First-principles data

At the RPBE ΔSCF on r2SCAN+rVV10 geometries level, a surface Co atom (bonded to 9 Co, and to B of the adsorbate; level with the adsorbate-free surface's top heavy atom; one of 3 alike) beside reacted BCl3 (split into BCl (on Co) and 2 × Cl (on Co)) on bare Co(0001) (coverage 1.19 per nm²) (remark: its lab check passed, but had no case like this; its calibration, in a metal, may not carry over; other products may be lower; about the mean of a spin-split line) shows a core-level Co 2p3/2 binding energy (from the Fermi level, calibrated to one measured line) of 778.19 eV.

At the PBEsol ΔSCF on r2SCAN+rVV10 geometries level, a surface Co atom (bonded to 7 Si, and to Si of the adsorbate; 0.4 Å below the adsorbate-free surface's top heavy atom) beside reacted SiMeCl3 (split into CH3Cl2Si (on Co and Si) and Cl (on Co and Si)) on bare CoSi2(111), ending in a Si-Co-Si trilayer (coverage 0.91 per nm²) (remark: its lab check passed, but had no case like this; its calibration, in a metal, may not carry over; other products may be lower) shows a core-level Co 2p3/2 binding energy (from the Fermi level, calibrated to one measured line) of 778.83 eV.